{"compound": "reaction Ti(Cp)* → Ti(cyclo[CCHCHCHCH])* + H* on Al-terminated Al3Ti(110)", "method": "harmonic transition-state theory on rev-vdW-DF2", "remark": "this method missed its lab check on barriers", "log10 of the forward rate constant in s⁻¹ at 200 °C": -4.1, "log10 of the forward rate constant in s⁻¹ at 300 °C": -1.2, "log10 of the forward rate constant in s⁻¹ at 400 °C": 0.8, "lg(k_rev/s⁻¹) at 300 °C, site-normalised, unit coverages": 4.1}